Computed values

magnesium-doped Hf0.5Zr0.5O2 in the polar Pca2_1 phase, Mg on 3.12% of cation sites with compensating V_O on 1.56% of O sites, Zr16Hf15MgO63 SQS (one configuration), (001) film strained biaxially by -1%, collective polarization reversal with role reversal of polar and spacer layers
functional: r2SCAN+rVV10
average volume per cation in the transition-state structure: 33.05 Å3
theoretical band gap (at the transition state): 4.39 eV

wurtzite AlN with Ge on 18.8% of the cation sites and compensating vacancies on 6.25% of the cation sites, stress-free, one quasi-random Al36Ge9N48 cell, uniform polarization reversal through the layered hexagonal structure
functional: r2SCAN+rVV10
average volume per cation in the transition-state structure: 19.68 Å3
saddle-point c/a ratio: 1.290
theoretical band gap (at the transition state): 2.74 eV

wz-AlN with a cation-site La concentration of 8.33%, zero external stress, random alloy modelled by one Al44La4N48 SQS
functional: r2SCAN+rVV10
average volume per cation: 22.21 Å3
axial ratio: 1.596
mean u parameter: 0.3828

polar o-HfO2 with 6.25% of the cations replaced by Ce, (111)-oriented film at 0% epitaxial strain, biaxial, one Hf30Ce2O64 special quasirandom structure, uniform switching through the Pbcm phase, oxygen ions passing through the cation planes
functional: r2SCAN+rVV10
average volume per cation in the transition-state structure: 33.02 Å3
theoretical band gap (at the transition state): 2.37 eV

orthorhombic Pca2_1 HfO2:Zr with Zr on 25% of cation sites and the dopants put into adjacent cation planes in turn, the planes normal to the polar phase's c axis, Hf24Zr8O64 cell at zero stress, most favorable ferroelectric switching path found without constraints in 32 formula units
functional: r2SCAN+rVV10
average volume per cation in the transition-state structure: 33.03 Å3
theoretical band gap (at the transition state): 4.70 eV

antipolar orthorhombic (Pbca) ZrO2 with La on 12.5% of the cation sites, Ce on 6.25% of the cation sites and compensating vacancies on 3.12% of the O sites, stress-free, one quasi-random Zr26La4Ce2O62 cell
functional: r2SCAN+rVV10
remark: the antipolar phase is strongly distorted
average volume per cation: 35.49 Å3

polar Pca2₁ orthorhombic HfO2, (011) film, biaxial strain ε = -1%, lowest-lying unconstrained +P to −P path found, 32 f.u.
functional: r2SCAN+rVV10
average volume per cation in the transition-state structure: 33.19 Å3
theoretical band gap (at the transition state): 5.05 eV

tetragonal (P42/nmc) ZrO2 with uncompensated vacancies on 3.12% of the O sites, clamped to the polar phase's (111) plane at -2% biaxial strain, in its own lowest orientation, Zr32O62 cell
functional: r2SCAN+rVV10
average volume per cation: 33.36 Å3
mean in-plane stress (tensile positive): -2.4 GPa

polar orthorhombic (Pca21) HfO2 with Al on 12.5% of the cation sites and Ta on 12.5% of the cation sites, stress-free, one quasi-random Hf24Al4Ta4O64 cell, uniform polarization reversal with oxygen crossing the cation planes, through Pbcm
functional: r2SCAN+rVV10
average volume per cation in the transition-state structure: 31.40 Å3
theoretical band gap (at the transition state): 3.86 eV

wz-GaN with a cation-site Gd concentration of 33.3%, zero external stress, random alloy modelled by one Ga32Gd16N48 SQS
functional: r2SCAN+rVV10
average volume per cation: 26.87 Å3
axial ratio: 1.573
mean u parameter: 0.3872

samarium-doped ZrO2 in the polar Pca2_1 phase, Sm on 6.25% of cation sites with compensating V_O on 1.56% of O sites, unstressed, one Zr30Sm2O63 SQS, uniform polarization inversion, polar → tetragonal → reversed polar
functional: r2SCAN+rVV10
remark: 4f levels left out
average volume per cation in the transition-state structure: 34.43 Å3
theoretical band gap (at the transition state): 3.92 eV

planar-constrained hexagonal h-GaN with 8.33% of the cations replaced by La, epitaxially strained to the (0001) plane of the wurtzite phase at -2% biaxial strain, single Ga44La4N48 SQS
functional: r2SCAN+rVV10
average volume per cation: 25.58 Å3
axial ratio: 1.832
mean in-plane stress (tensile positive): -10.5 GPa

P42/nmc tetragonal Hf0.5Zr0.5O2, Ca on 6.25% of cation sites, compensating O vacancies on 3.12% of O sites, on a (001) polar-phase template at 0% epitaxial strain, in its own energetically favored orientation, one Hf15Zr15Ca2O62 quasirandom configuration
functional: r2SCAN+rVV10
remark: the tetragonal cell is distorted, and is tetragonal only on average
average volume per cation: 33.75 Å3
mean in-plane stress (tensile positive): 1.1 GPa

polar Pca2₁ phase of Hf0.5Zr0.5O2 with 6.25 cat.% Ga and F on 3.12% of anion sites, zero external stress, random alloy modelled by one Hf15Zr15Ga2O62F2 SQS
functional: r2SCAN+rVV10
average volume per cation: 33.44 Å3
average anion off-centering along the polar direction, relative to the fluorite sites: 0.258 Å

planar-constrained hexagonal h-AlN with 33.3% of the cations replaced by Y, zero external stress, random alloy modelled by one Al32Y16N48 SQS
functional: r2SCAN+rVV10
average volume per cation: 24.44 Å3
axial ratio: 1.293

neodymium-doped HfO2 in the polar Pca2_1 phase, Nd on 6.25% of cation sites with compensating V_O on 1.56% of O sites, unstressed, one Hf30Nd2O63 SQS, uniform polarization inversion, polar → tetragonal → reversed polar
functional: r2SCAN+rVV10
remark: the tetragonal structure is distorted; 4f levels left out
average volume per cation in the transition-state structure: 33.74 Å3
theoretical band gap (at the transition state): 4.75 eV